crystal  space group  case  theory  remark  result
sapphire (aluminum oxide)  -  Zr_Al, net spin 1 μB at charge 0 and 2 μB at charge -1  DFT-HSE06  such values missed their lab check  lattice relaxation energy in charge state 0, starting from the relaxed structure of charge state -1 1.13 eV; Huang–Rhys factor S for relaxation in charge state 0 from the geometry of charge state -1 15; 1D effective phonon energy ħΩ, charge 0, 0/-1 CCD 67 meV; lattice relaxation energy in charge state -1, starting from the relaxed structure of charge state 0 1.14 eV; Huang–Rhys factor S for relaxation in charge state -1 from the geometry of charge state 0 15; 1D effective phonon energy ħΩ, charge -1, 0/-1 CCD 65 meV
pristine Ta(110)  -  C atom (bonded to H and 2 C, and to Ta of the surface) of intact adsorbed pyridine, coverage 0.81 per nm²  RPBE ΔSCF on r2SCAN+rVV10 geometries  its lab check passed, but had no case like this  binding energy of the C 1s photoemission line (zero at the Fermi level, calibrated using one measured line) 284.52 eV
a-Si₂N₂O carrying 1.7 NH₂, 3.4 OH and 3.4 NH groups per square nanometre  -  Ga atom (bonded to 3 C, and to O of the surface) of intact adsorbed GaMe3, coverage 0.85 per nm²  r2SCAN ΔSCF on r2SCAN+rVV10 geometries  its lab check passed, but had no case like this; one small patch, and a learned potential made the glass; the surface is metastable, as it has a lower form; its calibration, in a metal, may not carry over  Ga 2p3/2 core-level binding energy (CLBE, from the surface's pre-adsorption vacuum level, aligned to one measured peak) 1121.29 eV
diamond cubic silicon  Fd-3m  (N_Si–B_Si) defect complex, net spin 0 μB at charge 0 and 1 μB at charge -1  r2SCAN + one-dimensional multiphonon theory with HSE06 coupling  such values missed their lab check badly, and real capture can be far faster  electron capture cross section by direct multiphonon emission at 300 K for the defect in charge state 0 1.9e-14 cm²
rock salt Al0.67Sc0.33N with P on 4.17% of the anion sites  -  stress-free, one quasi-random Al32Sc16P2N46 cell  r2SCAN+rVV10  -  ECN(Al) 5.4; d_mean(Al), bond length 2.061 Å; ECN(Sc) 5.8; d_mean(Sc), bond length 2.183 Å; ECN(N) 5.6; d_mean(N), bond length 2.094 Å
hydroxylated monoclinic HfO₂(-111) surface bearing 2.3 terminal OH, 2.3 bridging OH and 2.3 H₂O per nm²  -  reaction O-H* + AlCl3 → O-AlCl2* + HCl (first ligand exchange), 1.31 nm² cell  rev-vdW-DF2//r2SCAN+rVV10  r2SCAN+rVV10 missed its lab check on barriers; other bonds change too  intrinsic activation energy (adsorbed state to transition state) 0.65 eV; transition state energy ETS referenced to the non-interacting reactants -1.95 eV; reverse barrier from the adsorbed products 0.46 eV; effective activation barrier E_eff (maximum height of any state above any preceding state, desorption included) 0.82 eV
amorphous Ga₂O₃ (a-Ga₂O₃)  -  O atom (bonded to 3 Ga at 1.82 to 1.95 Å) (the higher in coupling of 2 such), defect-free, quenched sample 8  HSE06 on r2SCAN geometries  such values missed their lab check; a learned potential made the glass  C_Q(¹⁷O) 5.73 MHz
amorphous GaZnO_x (Ga/Zn = 5/1)  -  Ga atom (neighbours O at 1.87, 1.92 and 1.93 Å; H at 1.56 Å; nearest metal Ga at 3.04 Å; 1.56 Å from the defect) at an O vacancy with one H 2.9 Å away (charge -1; as H on metal; the missing O was bonded to 3 Ga; the metals nearest to the vacant site are Ga at 1.6 Å, Ga at 1.6 Å, Ga at 2.1 Å, Ga at 3.4 Å and Ga at 3.4 Å)  LAK ΔSCF on r2SCAN geometries  not checked against measurements; a learned potential made the glass; metals trap two of the electrons; without the cell's charged background, about 0.2 eV higher per unit of positive charge  Ga 2p core-level binding energy shift relative to the Ga average in the defect-free film -0.23 eV
bare Mo(211) surface  -  recoil ejection of Mo from the surface, kick along the outward normal to the Mo atom, which has 12 Mo-Mo bonds to the surface and lies 1.05 Å below the highest atom, 0.97 nm² cell at 0 K  PBEsol on r2SCAN geometries  the same calculation in r2SCAN missed its lab check on differences between elements' cohesive energies  rigid dissociation energy for loss of neutral Mo (no atoms relaxed) 9.97 eV
gaseous Bi(SH)  -  name: (sulfanyl)bismuth  binary-encounter-Bethe (BEB) theory on G0W0 levels//ωB97X-D3(BJ)  this method missed its lab check  maximum total electron-impact ionization cross section 10.1 Å²
tetragonal STO  -  vanadium-for-Ti substitution, net spin 1 μB at charge 0 and 2 μB at charge -1  DFT-HSE06  the carrier changes its orbital on the way; depends on the cell's size; may include a distortion of the host itself; such barriers missed their lab check, and real ones can be far lower  classical electron capture barrier at charge 0 from the configuration coordinate diagram 0.02 eV; non-radiative electron-capture barrier by Marcus theory, starting from charge state 0 0.02 eV; ΔEb for h⁺ capture (Marcus), initial charge state -1 0.51 eV
tetragonal perovskite BTO  -  Pb_Ba, with the pure elements as reservoirs  DFT-HSE06  the perfect host is probably unstable at 0 K; not checked against measurements  ΔHf (EF = E_VBM + Eg/2) 4.32 eV; stable charge state q at midgap EF 0.00 e; defect formation energy at the valence band maximum (q = 0) 4.32 eV
Ti-N bond rupture in aqueous solution for the cluster TiF₃-NH₂ (model of the oxidized Ti nitride surface) attacked by HO₂⁻ with its O-O bond left intact  -  3 further explicit waters, etchant at 1 mol/L, a path on which the metal first binds the new group  ωB97M-V/SMD//B3LYP-D4  this method missed its lab check; the metal has fewer neighbors than in many solids, so may react far more easily than its film; the metal may hold too few waters; ωB97M-V's barriers on metals are below measured ones  gas-phase electronic component of the free-energy barrier at 25 °C 21.1 kJ/mol; solvation part of ΔG_act (continuum model, T = 25 °C) 21.0 kJ/mol; ZPE contribution to ΔG‡ at 25 °C -4.6 kJ/mol; thermal enthalpy part of the Gibbs energy barrier at 25 °C -0.9 kJ/mol; activation entropy term −TΔS‡ at 25 °C 1.8 kJ/mol
amorphous InZnO_x (In/Zn = 5/1)  -  O atom (bonded to 4 In at 2.08 to 2.33 Å), defect-free, quenched sample 4  HSE06 on r2SCAN geometries  such values missed their lab check; a learned potential made the glass  C_Q(¹⁷O) 2.00 MHz
SnF4(001)  -  reaction Sn* + 4 F* + 2 NH3(g) → Sn vacancy + SnF2(NH2)2(g) + 2 HF(g) at a top Sn atom (originally bonded to 6 F), 1.65 nm² cell  ωB97M-V//r2SCAN+rVV10  r2SCAN+rVV10 missed its lab check on which materials etch  ΔE_overall per atom removed 4.97 eV
amorphous In-Ga-Zn oxide (In:Ga:Zn = 1:1:2)  -  O atom (bonded to 4 In; 2.95 Å from the defect) at an O vacancy with one H 4.3 Å away (charge -1; as H on metal; the missing O was bonded to 2 In and 2 Zn; the metals nearest to the vacant site are In at 1.7 Å, Zn at 1.9 Å, Zn at 2.0 Å, Zn at 2.6 Å and Zn at 3.3 Å)  DFT-r2SCAN  such values missed their lab check; a learned potential made the glass; it may ionize in a larger cell; metals trap two of the electrons, and in HSE06 such forms are almost never as stable as charge +1; includes a lasting rearrangement of the glass; the sign means little, as η is near 1  C_Q(¹⁷O) -1.58 MHz; asymmetry parameter η of the electric field gradient tensor 0.93